SevenNet-0 (machine-learned potential) gives Ta4CO3 (Pm-3m) (remark: doubtful: the cell and its end members may not have kept one structure) an energy of mixing from TaC and TaO in the Fm-3m structure of -53.78 meV/atom.